| formula | case | method | remark | Ge-Ge bond length (min) [Å] | longest Ge–Ge bond [Å] | length of the Ge-Mg bond to the adsorbed species [Å] |
|---|---|---|---|---|---|---|
| adsorbate-free Ge(100) with buckled Ge-Ge dimers in a p(2×2) arrangement | surface Ge atom (bonded to 3 Ge, and to Mg of the adsorbate; 0.2 Å below the adsorbate-free surface's top heavy atom; one of 2 alike) beside the adsorbed product of the step MgCp2 → Mg(C5H5)* + C5H5*, coverage 0.78 per nm² | r2SCAN+rVV10 | the product may have lower forms | 2.49 | 2.53 | 2.73 |